Crystal & Case & Method & Remark & log₁₀ of the forward rate constant kf (s⁻¹) at 200 °C & log₁₀ of the forward rate constant kf (s⁻¹) at 300 °C & log₁₀ of the forward rate constant kf (s⁻¹) at 400 °C & log₁₀ of the reaction probability per gas-surface collision at 300 °C, without blocking by the layer \\
\hline
the reaction Rh(acac)(cod)* → Rh(acac)* + cod* on Rh(211) precovered with 7.3 CO per nm² & 1.78 nm² cell, acac: acetylacetonate, cod: 1,5-cyclooctadiene & harmonic transition-state theory on r2SCAN+rVV10//rev-vdW-DF2 & the same calculation in rev-vdW-DF2 missed its lab check on clean surfaces' barriers; DFT didn't follow the whole path; the slab's lower magnetic state isn't used; may be too fast, as any rise to the separated fragments isn't counted & -15.2 & -10.3 & -6.8 & -7.0 \\